At the HSE level, the Sr-S pair (Sr_Hf–S_O) in monoclinic HfO₂ (charge -1, spin 1/2, on the O site with 3 Hf at a mean 2.08 Å, about C1 symmetry, nucleus: O with 3 Hf at 2.07 to 2.20 Å and 1 Sr at 2.42 Å, 3.02 Å from the atom with the most spin) (remark: this charge is never the stable one) shows a ¹⁷O isotropic hyperfine coupling constant of -8.83 MHz, an anisotropic ¹⁷O hyperfine coupling constant b (A∥ = a + 2b) of -4.03 MHz, a ¹⁷O quadrupolar coupling constant CQ of 0.95 MHz, an EFG asymmetry parameter η of 0.15, a Voronoi atomic spin population ρ of 0.028 electrons and a net s-electron spin within the atom's projector augmented-wave sphere of 0.001 electrons.
At the r2SCAN on HSE06 geometries level, the Ga-C pair (Ga_Al–C_O) in corundum (Al₂O₃) (charge +1, spin 1/2, about C1 symmetry, nucleus: O with 1 C at 1.52 Å and 3 Al at 1.86 to 2.08 Å, 1.52 Å from the atom with the most spin) (remark: this charge is never the stable one; in a test radical the isotropic part was over 25% off the all-electron value) shows a ¹⁷O isotropic hyperfine coupling constant of -12.9 MHz and an anisotropic ¹⁷O hyperfine coupling constant b (A∥ = a + 2b) of -7.46 MHz.
According to PBEsol on HSE06 geometries, the Sr-C pair (Sr_Zr–C_O) in monoclinic ZrO₂ (space group P2₁/c, no. 14) (charge +1, spin 1/2, on the O site with 3 Zr at a mean 2.09 Å, about C1 symmetry, nucleus: O with 1 C at 1.44 Å and 4 Zr at 2.24 to 2.71 Å, 1.44 Å from the atom with the most spin) (remark: this charge is never the stable one) has a ¹⁷O isotropic hyperfine coupling constant of -2.40 MHz, an anisotropic ¹⁷O hyperfine coupling constant b (A∥ = a + 2b) of -8.01 MHz, a ¹⁷O quadrupolar coupling constant CQ of -6.07 MHz and a Voronoi atomic spin population ρ of 0.061 electrons.